Zr2MoSi6 in #21, neutral molybdenum on the silicon site (MoSi) (next to 1 Mo, 5 Si and 4 Zr), 36-atom cell, from the pure elements by DFT-r2SCAN → defect formation enthalpy ΔHf 2.35 eV